Computed values

compound  space group  system  method  remark  result
wurtzite AlN  P63mc  Ga on Al's site next to Y on Al's site, charge +1, spin 1/2, about C1 symmetry, nucleus: Al with 4 N at 1.85 to 1.91 Å, 1.91 Å from the atom with the most spin  r²SCAN on HSE06 geometries  -  quadrupole coupling constant CQ(²⁷Al) 6.87 MHz; spin-up minus spin-down electron count in the atom's Voronoi cell -0.006 electrons
octafluorocyclobutane adsorbed on bare GaAs(110)  -  coverage 0.74 per nm², intact  r²SCAN+rVV10  -  E_def(surface) 0.01 eV; ΔE_def of the adsorbate 0.02 eV; interaction energy between the distorted adsorbate and distorted surface -0.44 eV; adsorption energy contribution from nonlocal vdW correlation -0.30 eV
the aqueous cleavage of the Ge-Si bond of GeH(SiH3)2-SiH3 (a cluster model of SiGe) by OH⁻ with N(CH3)4⁺  -  3 further explicit waters, etchant at 1 mol/L, its parts already together, an alternative to the lowest path found, associative path  r²SCAN-D4/SMD//B3LYP-D4  this method missed its lab check; the vibrations don't confirm a saddle; ωB97M-V's barriers for Ge and SiGe are far above those from measured etch rates  largest free energy barrier at 25 °C measured from the reactants or any preceding minimum 119.7 kJ mol⁻¹
amorphous InGaO_x (In/Ga = 1/2)  -  Ga atom (neighbours O at 1.90, 1.98, 2.04 and 2.04 Å; H at 1.57 Å; nearest metal Ga at 3.12 Å; 1.57 Å from the defect) at an O vacancy holding two H (charge 0; as two H on metals; the missing O was bonded to 1 In and 2 Ga; nearest metals Ga at 2.0 Å, Ga at 2.2 Å, In at 2.3 Å, Ga at 2.8 Å and Ga at 3.5 Å)  HSE06 on r²SCAN geometries  such values missed their lab check; a learned potential made the glass  ⁷¹Ga NMR quadrupolar coupling parameter C_Q -21.5 MHz; ηQ 0.39
CuAu-I ordered In0.5Ga0.5As  P-4m2, No. 115  Ta_{Ga}, total magnetic moment 0 μB for q = +2 and 1 μB for q = +1  DFT-r2SCAN  this method missed its lab check  double donor level (1+/2+) above Ev 0.02 eV; double donor level (1+/2+) below Ec 0.28 eV
bare GaAs(001)-β2(2×4)  -  neutral Ge atom on Ga's site, 2.55 nm² supercell  r²SCAN+rVV10  this method missed its lab check  E_seg, 6th → 2nd atomic layer (3-fold site), negative if favorable -0.67 eV
MgO (magnesium oxide)  -  Zn_{i}, charge q = 0, n_def = 1×10²⁰ cm⁻³  PBEsol (partly with r²SCAN force constants) + T-matrix and Boltzmann transport  the same calculation in r2SCAN missed its lab check  κ_lat(200 K) 39.4 W m-1 K-1; κ_lat(400 K) 24.3 W m-1 K-1; κ_lat(600 K) 17.3 W m-1 K-1
gaseous [CuCl]2  -  name: copper monochloride dimer  G0W0@ωB97X-D3(BJ)//ωB97X-D3(BJ)  not checked against measurements  binding energy of occupied level 7, counted from the highest, with levels of like energy grouped 10.6 eV; binding energy of occupied level 8, counted from the highest, with levels of like energy grouped 11.0 eV; binding energy of occupied level 9, counted from the highest, with levels of like energy grouped 12.0 eV; binding energy of occupied level 10, counted from the highest, with levels of like energy grouped 12.1 eV; binding energy of occupied level 11, counted from the highest, with levels of like energy grouped 12.9 eV; binding energy of occupied level 12, counted from the highest, with levels of like energy grouped 13.0 eV
amorphous InGaO_x (In/Ga = 1/5)  -  O atom (bonded to 1 In and 2 Ga; 3.32 Å from the defect) at interstitial H (charge +1; as a hydroxyl; nearest metals Ga at 2.5 Å, Ga at 2.6 Å, In at 2.7 Å, Ga at 3.2 Å and Ga at 3.4 Å)  HSE06 on r²SCAN geometries  such values missed their lab check; a learned potential made the glass; includes a lasting rearrangement of the glass  ¹⁷O C_Q 4.93 MHz
initially clean NbN(100) with 10.3 nm⁻² N exchanged for O  -  removal of one surface atom as NO(g), 0.78 nm² supercell  RPBE//r²SCAN+rVV10  not checked against measurements; a rebuilt layer, which a real surface needn't reach; an upper bound; r2SCAN+rVV10's magnetism here may be an artefact  lowest removal energy found among the sites, with any ligands supplied by the surface 8.42 eV
the gas-phase dissociation GeCl3(hfac)⁺ → GeCl2(hfac)⁺ + Cl  -  hfac: hexafluoroacetylacetonato  ωB97M-V//ωB97X-D3(BJ)  not checked against measurements  0 K dissociation energy 0.55 eV
reaction Co(tmeda)Cl2* → Co(tmeda)Cl* + Cl* on Co/Si-terminated CoSi(100) precovered with 10.2 H per nm²  -  1.56 nm² cell, tmeda: tetramethylethylenediamine  harmonic transition-state theory on rev-vdW-DF2  this method missed its lab check on clean surfaces' barriers; may be too fast, as any rise to the separated fragments isn't counted  log₁₀ of the forward rate constant kf (s⁻¹) at 200 °C 12.9; log₁₀ of the forward rate constant kf (s⁻¹) at 300 °C 13.1; log₁₀ of the forward rate constant kf (s⁻¹) at 400 °C 13.1; log10 of the reactive sticking coefficient at 300 °C, neglecting site blocking by the layer 0.0
p(2×2) asymmetric-dimer reconstruction of clean Ge(100)  -  surface Ge atom (bonded to 3 Ge, and to N of the adsorbate; 0.5 Å below the adsorbate-free surface's top heavy atom; one of 2 alike) beside intact adsorbed Sn(NMe2)4, 0.78 nm⁻² coverage  r²SCAN on r²SCAN+rVV10 geometries  at best metastable, as a reacted form is lower  Bader charge on Ge in the ground state 0.32 e; Bader charge of Ge with the core hole (hole charge included) 0.11 e; range of initial-state Ge 3d5/2 core-level shifts among like atoms (max − min) 0.11 eV
amorphous oxide with a metal composition of In:Ga:Zn = 2:3:1  -  O atom (bonded to 2 In and 1 Ga; 2.81 Å from the defect) at an O vacancy holding two H (charge +2; as one H on metal and a hydroxyl; the missing O was bonded to 1 In, 2 Ga and 1 Zn; nearest metals Ga at 1.8 Å, Ga at 2.3 Å, In at 2.4 Å, Zn at 2.8 Å and Ga at 3.4 Å)  DFT-r2SCAN  not checked against measurements; a learned potential made the glass; without the cell's charged background, about 0.2 eV higher per unit of positive charge; with the core hole its sign may differ  initial-state O 1s core-level binding energy shift relative to the O average in the defect-free film 0.06 eV; change in the atom's initial-state O 1s binding energy on introducing the defect 0.10 eV
polar orthorhombic (Pca21) Hf0.5Zr0.5O2 with Y on 12.5% of the cation sites and F on 6.25% of the anion sites  -  stress-free, one quasi-random Hf14Zr14Y4O60F4 cell, uniform polarization reversal with the polar and spacer layers swapping roles  DFT-PBEsol  not checked against measurements  ferroelectric switching energy barrier 72.5 meV per formula unit; total energy change on polarization reversal with the dopant configuration frozen 61.5 meV per formula unit; spontaneous polarization Ps (half the switched charge along c) 47.8 μC cm⁻²
amorphous oxide with a metal composition of In:Ga:Zn = 1:4:1  -  H atom (of a hydroxyl; nearest O at 0.981 and 1.80 Å; its O has Ga at 2.00 Å (which has 5 O), Zn at 2.00 Å (4 O), Zn at 2.12 Å (4 O)) at interstitial H (charge -1; as a hydroxyl; nearest metals Zn at 2.4 Å, Ga at 2.5 Å, Zn at 2.6 Å, Ga at 2.6 Å and In at 3.1 Å)  HSE06 on r²SCAN geometries  such values missed their lab check, which had only other elements; a learned potential made the glass; metals trap two of the electrons, and in HSE06 such forms are almost never as stable as charge +1; includes a lasting rearrangement of the glass  NQCC C_Q for ²H 0.239 MHz; ηQ 0.01